DFT results

Within r2SCAN meta-GGA, AlCoSi (F-43m) is found to have a cell parameter a of 5.454 Å.

Within BLYP, FeN2 (Pnnm) is found to have an electronic DOS in a window of about ±0.4 eV centered on the Fermi energy of 0.916 states/eV per atom.